RbYRuH6 (F-43m), on the lattice of KYRuH6 / PBE0 / computed band gap 4.3 eV
MgO₂Zn (P4̄m2, #115) / GGA-PBEsol / computed band gap 1.9 eV; vs experiment: Mg0.5Zn0.5O (alloy): band gap 4.5 eV (film, metastable solid solution)
orthorhombic Cu₃Ge, +0.75% biaxial strain in the (001) plane / r²SCAN / computed band gap 0.0 eV
GeSn (R3̄m, #166), +2% biaxial strain in the (0001) plane, other dimensions held / GAM / computed band gap 0.0 eV
ScAsO4 (I41/a) / AK13 / computed band gap 4.2 eV
Ba₂InO₈Rh₃ (R3m, #160) / PBE0-1/3 / computed band gap 4.6 eV
Ga₃Rh₂Ru (P4/mmm, #123) / LDA / computed band gap 0.0 eV
As₆Ga₅In₃P₂ (R3m, #160) / CAM-B3LYP / computed band gap 2.9 eV